* defect complex of an oxygen vacancy and an added sulfur atom near the a-SiO2/a-InGaZnO4 heterointerface, in the amorphous InGaZnO4, 0.7 Å away from interface 2: TASK (remark: one site in one model; one charge is only metastable; the glass itself may hold the carrier; the same calculation in HSE06 missed its lab check) defect level (+1/0) above EV of a-InGaZnO4 -0.11 eV
* an O vacancy with added N near the interface of amorphous Al2O3 on amorphous InGaZnO4, 0.4 Å into the amorphous Al2O3 from interface 2: HISS (remark: one site in one model; includes a wider rearrangement of the stack; an unsure charge correction; the same calculation in HSE06 missed its lab check) defect level (+5/+4) above EV of a-InGaZnO4 1.56 eV